Calculated properties

When the reaction Si-H + HCl → Si-Cl + H2 of one molecule with one Si-H bond in hydrogenated amorphous silicon carbon nitride (SiCN:H) with 39 at.% H (model composition Si36N22C28H54) (at one 1.5 Å bond picked for a low product, with the attacked Si bonded to 1 H, 1 N and 2 C, and the leaving H to 1 Si, with the molecule beside it, before it reacts) is calculated with r²SCAN+rVV10 (remark: the glass is a bond-switching model), the atoms-in-molecules (AIM) charge on the Si undergoing attack is 2.83 e, the Bader charge on the leaving H atom is -0.68 e, the partial charge (Bader) on the molecule's Cl is -0.32 e and the Bader charge of the transferred hydrogen is 0.31 e. When the reaction Si-CH3 + CH3OH → Si-OCH3 + CH4 of one molecule with one Si-CH3 bond in amorphous organosilicate dielectric (SiCOH) averaging 0.67 methyl groups per silicon atom (simulated as Si27C18O45H54) (product configuration for scission of one 1.85 Å bond selected as typical, originally with 3 O and 1 C on the attacked Si and 3 H and 1 Si on the outgoing C, whose other bonds lay at 111°, 111° and 111° to it) is calculated with r²SCAN+rVV10 (remark: the glass is a bond-switching model), the atoms-in-molecules (AIM) charge on the Si undergoing attack is 3.26 e and the partial charge (Bader) on the molecule's O is -1.41 e.